{"formula": "MoW2TaAs6", "sg": "Cm, #8", "case": "neutral tungsten vacancy (8-fold site), 30-atom simulation cell", "xc": "r2SCAN meta-GGA", "electronic DOS in a window of about ±0.4 eV centered on the Fermi energy [states/eV per atom]": 0.406}
{"formula": "BiGaZr6", "sg": "Pm-3, #200", "xc": "r2SCAN+SOC", "electronic DOS in a window of about ±0.4 eV centered on the Fermi energy [states/eV per atom]": 1.150}
{"formula": "AlB3N3As", "sg": "Pm, #6", "case": "oxygen dopant on a nitrogen site (site 3 of 3), sublattice concentration 1/12", "xc": "HSE06 hybrid DFT", "electronic DOS in a window of about ±0.4 eV centered on the Fermi energy [states/eV per atom]": 0.153}
{"formula": "W4Re3MoSn4", "sg": "Amm2", "xc": "r2SCAN+rVV10", "electronic DOS in a window of about ±0.4 eV centered on the Fermi energy [states/eV per atom]": 0.371, "energy of mixing ΔE_mix (reference states: WMoSn and WReSn, both in space group I4/mmm) [meV/atom]": -7.236}